## orthorhombic La3B2N4 [Immm, no. 71]
a learned potential, on slabs that it relaxed and DFT didn't results
⟨γ⟩_Wulff (MLIP-relaxed slabs, not DFT-relaxed): 1.47 J/m²
percentage area of the dominant form in the equilibrium habit, from slabs optimised with a machine-learned interatomic potential and not DFT: 37 %
equilibrium morphology flatness from MLFF-optimised slabs without DFT re-optimisation: 1.09
Wulff shape elongation (MLIP-relaxed slabs, no DFT relaxation): 1.19
Wulff particle sphericity Ψ (surface slabs relaxed by a machine-learning force field, not DFT): 0.94

## cubic perovskite SrCoO3 [Pm-3m]
a learned potential, on slabs that it relaxed and DFT didn't results
⟨γ⟩_Wulff (MLIP-relaxed slabs, not DFT-relaxed): 0.984 J/m²
percentage area of the dominant form in the equilibrium habit, from slabs optimised with a machine-learned interatomic potential and not DFT: 82 %
equilibrium morphology flatness from MLFF-optimised slabs without DFT re-optimisation: 1
Wulff shape elongation (MLIP-relaxed slabs, no DFT relaxation): 1
Wulff particle sphericity Ψ (surface slabs relaxed by a machine-learning force field, not DFT): 0.96

## mullite-type Mn2BiO5
a learned potential, on slabs that it relaxed and DFT didn't results
⟨γ⟩_Wulff (MLIP-relaxed slabs, not DFT-relaxed): 1.06 J/m²
percentage area of the dominant form in the equilibrium habit, from slabs optimised with a machine-learned interatomic potential and not DFT: 38 %
equilibrium morphology flatness from MLFF-optimised slabs without DFT re-optimisation: 1.12
Wulff shape elongation (MLIP-relaxed slabs, no DFT relaxation): 1.39
Wulff particle sphericity Ψ (surface slabs relaxed by a machine-learning force field, not DFT): 0.923

## monoclinic Ga3CuHf3 [C2/m, no. 12]
a learned potential, on slabs that it relaxed and DFT didn't results
⟨γ⟩_Wulff (MLIP-relaxed slabs, not DFT-relaxed): 2.05 J/m²
percentage area of the dominant form in the equilibrium habit, from slabs optimised with a machine-learned interatomic potential and not DFT: 18.2 %
equilibrium morphology flatness from MLFF-optimised slabs without DFT re-optimisation: 1.02
Wulff shape elongation (MLIP-relaxed slabs, no DFT relaxation): 1.05
Wulff particle sphericity Ψ (surface slabs relaxed by a machine-learning force field, not DFT): 0.96

## trigonal HfLaSbO6 [P312, no. 149], face: (0 0 1)
a learned potential, on slabs that it relaxed and DFT didn't results
⟨γ⟩_Wulff (MLIP-relaxed slabs, not DFT-relaxed): 1.31 J/m²
percentage area of the dominant form in the equilibrium habit, from slabs optimised with a machine-learned interatomic potential and not DFT: 58 %
equilibrium morphology flatness from MLFF-optimised slabs without DFT re-optimisation: 1.2
Wulff shape elongation (MLIP-relaxed slabs, no DFT relaxation): 1
Wulff particle sphericity Ψ (surface slabs relaxed by a machine-learning force field, not DFT): 0.94
{001} contribution to the surface area of the equilibrium crystal shape (ECS), from slabs optimized with an ML potential rather than DFT: 6 %

## orthorhombic GaNbGe [Cmcm, no. 63]
a learned potential, on slabs that it relaxed and DFT didn't results
⟨γ⟩_Wulff (MLIP-relaxed slabs, not DFT-relaxed): 1.70 J/m²
percentage area of the dominant form in the equilibrium habit, from slabs optimised with a machine-learned interatomic potential and not DFT: 28 %
equilibrium morphology flatness from MLFF-optimised slabs without DFT re-optimisation: 1.083
Wulff shape elongation (MLIP-relaxed slabs, no DFT relaxation): 1.09
Wulff particle sphericity Ψ (surface slabs relaxed by a machine-learning force field, not DFT): 0.94

## monoclinic Ru3Sc2Si4 [C2/c, no. 15], face: (0 0 1)
a learned potential, on slabs that it relaxed and DFT didn't results
⟨γ⟩_Wulff (MLIP-relaxed slabs, not DFT-relaxed): 2.39 J/m²
percentage area of the dominant form in the equilibrium habit, from slabs optimised with a machine-learned interatomic potential and not DFT: 9.6 %
equilibrium morphology flatness from MLFF-optimised slabs without DFT re-optimisation: 1.06
Wulff shape elongation (MLIP-relaxed slabs, no DFT relaxation): 1.03
Wulff particle sphericity Ψ (surface slabs relaxed by a machine-learning force field, not DFT): 0.97
{001} contribution to the surface area of the equilibrium crystal shape (ECS), from slabs optimized with an ML potential rather than DFT: 10 %

## wurtz-stannite CdAg2GeS4
a learned potential, on slabs that it relaxed and DFT didn't results
⟨γ⟩_Wulff (MLIP-relaxed slabs, not DFT-relaxed): 0.44 J/m²
percentage area of the dominant form in the equilibrium habit, from slabs optimised with a machine-learned interatomic potential and not DFT: 34 %
equilibrium morphology flatness from MLFF-optimised slabs without DFT re-optimisation: 1.461
Wulff shape elongation (MLIP-relaxed slabs, no DFT relaxation): 1.46
Wulff particle sphericity Ψ (surface slabs relaxed by a machine-learning force field, not DFT): 0.86

## Ba2ZnSb2 [Ibam]
a learned potential, on slabs that it relaxed and DFT didn't results
⟨γ⟩_Wulff (MLIP-relaxed slabs, not DFT-relaxed): 0.54 J/m²
percentage area of the dominant form in the equilibrium habit, from slabs optimised with a machine-learned interatomic potential and not DFT: 32 %
equilibrium morphology flatness from MLFF-optimised slabs without DFT re-optimisation: 1.25
Wulff shape elongation (MLIP-relaxed slabs, no DFT relaxation): 1.16
Wulff particle sphericity Ψ (surface slabs relaxed by a machine-learning force field, not DFT): 0.90

## hexagonal NbInS2 [P-6m2, no. 187]
a learned potential, on slabs that it relaxed and DFT didn't results
⟨γ⟩_Wulff (MLIP-relaxed slabs, not DFT-relaxed): 0.85 J/m²
percentage area of the dominant form in the equilibrium habit, from slabs optimised with a machine-learned interatomic potential and not DFT: 37 %
equilibrium morphology flatness from MLFF-optimised slabs without DFT re-optimisation: 1.964
Wulff shape elongation (MLIP-relaxed slabs, no DFT relaxation): 1
Wulff particle sphericity Ψ (surface slabs relaxed by a machine-learning force field, not DFT): 0.88

## tetragonal Er4SiSe3 [I4/mmm, no. 139], face: (0 0 1)
a learned potential, on slabs that it relaxed and DFT didn't results
⟨γ⟩_Wulff (MLIP-relaxed slabs, not DFT-relaxed): 0.90 J/m²
percentage area of the dominant form in the equilibrium habit, from slabs optimised with a machine-learned interatomic potential and not DFT: 60 %
equilibrium morphology flatness from MLFF-optimised slabs without DFT re-optimisation: 1
Wulff shape elongation (MLIP-relaxed slabs, no DFT relaxation): 1.05
Wulff particle sphericity Ψ (surface slabs relaxed by a machine-learning force field, not DFT): 0.82
{001} contribution to the surface area of the equilibrium crystal shape (ECS), from slabs optimized with an ML potential rather than DFT: 30.6 %

## FeB-type ZrGe
a learned potential, on slabs that it relaxed and DFT didn't results
⟨γ⟩_Wulff (MLIP-relaxed slabs, not DFT-relaxed): 1.64 J/m²
percentage area of the dominant form in the equilibrium habit, from slabs optimised with a machine-learned interatomic potential and not DFT: 40 %
equilibrium morphology flatness from MLFF-optimised slabs without DFT re-optimisation: 1.007
Wulff shape elongation (MLIP-relaxed slabs, no DFT relaxation): 1.12
Wulff particle sphericity Ψ (surface slabs relaxed by a machine-learning force field, not DFT): 0.91

## α-CuV2O6 [P-1]
a learned potential, on slabs that it relaxed and DFT didn't results
⟨γ⟩_Wulff (MLIP-relaxed slabs, not DFT-relaxed): 0.74 J/m²
percentage area of the dominant form in the equilibrium habit, from slabs optimised with a machine-learned interatomic potential and not DFT: 25 %
equilibrium morphology flatness from MLFF-optimised slabs without DFT re-optimisation: 1.31
Wulff shape elongation (MLIP-relaxed slabs, no DFT relaxation): 1.102
Wulff particle sphericity Ψ (surface slabs relaxed by a machine-learning force field, not DFT): 0.89

## orthorhombic In4AsP3 [Amm2, no. 38]
a learned potential, on slabs that it relaxed and DFT didn't results
⟨γ⟩_Wulff (MLIP-relaxed slabs, not DFT-relaxed): 0.85 J/m²
percentage area of the dominant form in the equilibrium habit, from slabs optimised with a machine-learned interatomic potential and not DFT: 64 %
equilibrium morphology flatness from MLFF-optimised slabs without DFT re-optimisation: 1
Wulff shape elongation (MLIP-relaxed slabs, no DFT relaxation): 1
Wulff particle sphericity Ψ (surface slabs relaxed by a machine-learning force field, not DFT): 0.916

## orthorhombic BeSr2O3 [Cmce, no. 64]
a learned potential, on slabs that it relaxed and DFT didn't results
⟨γ⟩_Wulff (MLIP-relaxed slabs, not DFT-relaxed): 0.93 J/m²
percentage area of the dominant form in the equilibrium habit, from slabs optimised with a machine-learned interatomic potential and not DFT: 37 %
equilibrium morphology flatness from MLFF-optimised slabs without DFT re-optimisation: 1.271
Wulff shape elongation (MLIP-relaxed slabs, no DFT relaxation): 1.01
Wulff particle sphericity Ψ (surface slabs relaxed by a machine-learning force field, not DFT): 0.89

## Ga2HfO5 [Cmcm]
a learned potential, on slabs that it relaxed and DFT didn't results
⟨γ⟩_Wulff (MLIP-relaxed slabs, not DFT-relaxed): 1.23 J/m²
percentage area of the dominant form in the equilibrium habit, from slabs optimised with a machine-learned interatomic potential and not DFT: 49 %
equilibrium morphology flatness from MLFF-optimised slabs without DFT re-optimisation: 1.13
Wulff shape elongation (MLIP-relaxed slabs, no DFT relaxation): 1.06
Wulff particle sphericity Ψ (surface slabs relaxed by a machine-learning force field, not DFT): 0.89

## Sc7As2Te2 [Imm2]
a learned potential, on slabs that it relaxed and DFT didn't results
⟨γ⟩_Wulff (MLIP-relaxed slabs, not DFT-relaxed): 1.16 J/m²
percentage area of the dominant form in the equilibrium habit, from slabs optimised with a machine-learned interatomic potential and not DFT: 14 %
equilibrium morphology flatness from MLFF-optimised slabs without DFT re-optimisation: 1.124
Wulff shape elongation (MLIP-relaxed slabs, no DFT relaxation): 1.09
Wulff particle sphericity Ψ (surface slabs relaxed by a machine-learning force field, not DFT): 0.97

## tetragonal CrCuSr2O3S [P4/nmm, no. 129]
a learned potential, on slabs that it relaxed and DFT didn't results
⟨γ⟩_Wulff (MLIP-relaxed slabs, not DFT-relaxed): 1.01 J/m²
percentage area of the dominant form in the equilibrium habit, from slabs optimised with a machine-learned interatomic potential and not DFT: 62 %
equilibrium morphology flatness from MLFF-optimised slabs without DFT re-optimisation: 1.26
Wulff shape elongation (MLIP-relaxed slabs, no DFT relaxation): 1
Wulff particle sphericity Ψ (surface slabs relaxed by a machine-learning force field, not DFT): 0.905

## orthorhombic TiY2O5 [Pnma, no. 62]
a learned potential, on slabs that it relaxed and DFT didn't results
⟨γ⟩_Wulff (MLIP-relaxed slabs, not DFT-relaxed): 1.17 J/m²
percentage area of the dominant form in the equilibrium habit, from slabs optimised with a machine-learned interatomic potential and not DFT: 52 %
equilibrium morphology flatness from MLFF-optimised slabs without DFT re-optimisation: 1.23
Wulff shape elongation (MLIP-relaxed slabs, no DFT relaxation): 1.067
Wulff particle sphericity Ψ (surface slabs relaxed by a machine-learning force field, not DFT): 0.87